First-principles data

hexagonal Mn2P (dimanganese phosphide) (space group P63/mmc) by DFT (PBEsol) (remark: doubtful: it relaxed to a cell whose proportions differ from the given one's by over 8%) → K_0 235 GPa
trigonal ordered NaNbSe1.5Te0.5 (space group P3m1) by DFT (PBEsol) → K_0 63 GPa
tetragonal GePtSn2Sr (space group I4mm) by HISS → K_0 79 GPa
tetragonal Hf3Y4 (space group I4/mmm) by PET-OMat-S (machine-learned potential) → K_0 51 GPa
orthorhombic C4Si3Ta (space group Amm2) by DFT (PBEsol) → K_0 208 GPa
monoclinic Cd5HgS3Te3 (space group Cm) by Stillinger-Weber (force field) → K_0 50 GPa
rhombohedral Cu2InO4Sc (space group R-3m) by DFT (r2SCAN) → K_0 145 GPa
HfAlS2 (space group R-3m) by MACE-MPA-0 (machine-learned potential) → K_0 41 GPa